Calculated properties

At the LDA level, RhCuF6 [Cm] (remark: doubtful: it includes the strain energy of another functional's geometry) shows a ΔEf of -1.74 eV/atom.

According to r2SCAN+D3(BJ), KOsOCl4 [C2/m] (remark: doubtful: the k-mesh, or the interpolation on it, may be too coarse) has a magnetization M of 0.14 Bohr magnetons per atom.

At the HSE06 level, Ag2InBiI6 [R3] (on the lattice of K2InBiI6) shows a calculated band gap of 2.62 eV.

According to r2SCAN, Ru2Co3Si10 [R-3m] has a mean density of states in a window of roughly ±0.4 eV centred on EF of 0.325 states/eV per atom.

At the r2SCAN level, Gd2MoO6 [I-42m] (at 12 GPa) shows a magnetization M of 1.56 Bohr magnetons per atom.

At the PBEsol level, BaZn2O3 [Immm] shows a bulk elastic modulus of 126 GPa.

At the r2SCAN level, Y2Rh6Al3B [P-6m2] shows a calculated band gap of 0.00 eV.

At the HISS level, Fe2Co2Cu5Au3 [Cm] shows a magnetization M of 0.93 Bohr magnetons per atom.

According to r2SCAN, MgGaSbS [R3m] has an electron effective mass m* of 0.29 mₑ.

According to GW (G0W0 from HSE06), MgHg3Se2Te2 [Cmm2] has a calculated minimum direct band gap of 0.755 eV.

At the PET-OMat-S (machine-learned potential) level, CsY2TlTe4 [P-6m2] (+2.4% biaxial strain in the (0001) plane) shows a total energy per atom referenced to zero strain of 6.599 meV/atom and an avg. in-plane stress (+ = tension) of 1.142 GPa.

At the SevenNet-0 (machine-learned potential) level, VMoNi8 [P4/m] shows a bulk elastic modulus of 199 GPa.

According to r2SCAN-L, Zr2Nb2CN3 [Imm2] has a calculated band gap of 0.00 eV.

At the HSE06+D3(BJ) level, C7H10O5 [P21] (remark: doubtful) shows a directionally averaged hole effective mass (harmonic mean) of 6.801 mₑ.

At the vdW-DF3-opt1 level, SrCaTe4 [P4/nbm] shows an average volume per atom of 31.9 Å³ per atom.

According to HSE12s, In2AgSb [Amm2] (on the lattice of In2AuSb) has a calculated band gap of 0.00 eV.